[rev-vdW-DF2 on r2SCAN+rVV10 geometries] hydrogenated amorphous carbon (a-C:H) with 36% H (modelled as C96H54), reaction C=C + NH3 → C(NH2)-CH of one molecule with one C=C bond, mean over 3 typical bonds (remark: barely checked against measurements; the glass is a bond-switching model; probably about 0.2 eV too low, to judge by coupled cluster on molecules): energy of the activated complex relative to the free gas and the bare glass = 3.16 eV, Ea (from the molecule's lowest state next to the bond) = 3.18 eV